We ran PBE0 on LiBeBO3 (space group P-1) (remark: without LO-TO splitting) and found that its ω_max(Γ) is 1355 cm^-1.
We ran r2SCAN meta-GGA on the (11-20) surface of HfNiGa (space group P-62m) (non-spin-polarized) and found that its surface energy γ is 2.22 J m-2.
When the (301) surface of Mo2MnB2 (space group P4/mbm) is calculated with r2SCAN meta-GGA, the surface energy γ is 3.24 J m-2.
We ran the Boltzmann equation for a metal (on r2SCAN's electron-phonon coupling, with PBEsol's spin-orbit correction) on Y2PPo (space group R-3m) and found that its conduction-electron mean free path at room temperature calculated with r2SCAN plus any correction for spin-orbit interaction is 6.7 nm, its phonon-limited electrical resistivity at room temperature is 33.69 μΩ cm, its ρ(300 K) for 8 nm × 8 nm wire (r2SCAN, SOC-corrected where applicable) is 42.1 μΩ cm, its Drude relaxation time at room temperature (r2SCAN, with any spin-orbit correction) is 11.4 fs, its resistivity anisotropy ρ_max/ρ_min (r2SCAN, with any spin-orbit correction) is 3.90 and its r2SCAN electron-phonon resistivity at room temperature in the lowest-resistivity direction, including any SOC correction is 25.34 μΩ cm.
We ran r2SCAN meta-GGA on the (101) surface of SrZnIn2Sn (space group I4mm) and found that its surface energy γ is 0.61 J m-2.
We ran B3LYP on Zn2SiS4 (space group I-42m) and found that its calculated direct gap Eg^dir is 4.29 eV, its crystal density is 3.09 g/cm³ and its E_compound − E_competing phases is 26 meV per atom.
We ran r2SCAN meta-GGA on the (211) surface of chalcopyrite silver indium disulfide (space group I-42d) and found that its surface energy γ is 0.55 J m-2.
When MgCdSe2 (space group Pna2_1) is calculated with r2SCAN+rVV10 with the gap of HSE06, with independent particles, the thin-film extinction coefficient (k) at λ = 633 nm is 0.00 and the thin-film refractive index (n) at λ = 633 nm is 2.37.
When Cu11Mn13O32 (space group C2/m) is calculated with r2SCAN+U, the phonon mean free path at 50% cumulative lattice thermal conductivity at room temperature (BTE, r2SCAN+U) is 34.4 nm, the four-phonon scattering fraction for heat-carrying modes at room temperature from the Boltzmann transport equation with r2SCAN+U is 6.0 % and the fraction of bulk lattice thermal conductivity retained at a grain size of 50 nm (300 K, r2SCAN+U) is 63.7 %.
We ran r2SCAN+U on PtVO3 (space group P-1) and found that its max. atomic moment is 0.84 μB, its saturation magnetisation μ_0M_s is 0.00 T and its energetic preference for ferromagnetism over the lowest-lying alternative ordering is -2 meV per magnetic atom.
We ran HSE06 hybrid DFT on perovskite NdRhO3 (remark: 4f levels left out) and found that its calculated direct gap Eg^dir is 2.27 eV.
When AgHg2InTe4 (space group I-42m) is calculated with HSE06+D3, the net spin moment is 0.00 Bohr magnetons per atom.
When K4BeAs2 (space group R-3m) is calculated with r2SCAN with the gap of HSE06, with independent particles, the thin-film extinction coefficient (k) at λ = 193 nm is 1.54 and the thin-film refractive index (n) at λ = 193 nm is 1.21.
When the (110) surface of HfZrO (space group P21/c) is calculated with r2SCAN meta-GGA, the work function Φ is 3.16 eV.
When the (001) surface of Y4Mg3Ir2 (space group P2/m) is calculated with r2SCAN meta-GGA, the surface energy γ is 0.79 J m-2.
When Ta2Te2S (space group P2_1/m) is calculated with r2SCAN meta-GGA, the G is 39 GPa and the elastic modulus is 99 GPa.